A (010)-oriented surface of orthorhombic PrGeBi (Cmcm, orthorhombic) was studied in DFT-r2SCAN (remark: on the Pr side of (010), next to Ge and Pr, at a higher saddle than the lowest, with the bond at 1.36 Å), where its DFT-r2SCAN transition-state energy for bond cleavage in N2 equals 1.289 eV.
A (110)-oriented surface of θ-copper dialuminide (I4/mcm, tetragonal) was studied in DFT-r2SCAN (remark: on the second side of (110), nearest to Al, at a higher saddle than the lowest, with the bond at 1.23 Å), where its DFT-r2SCAN transition-state energy for bond cleavage in N2 equals 0.985 eV.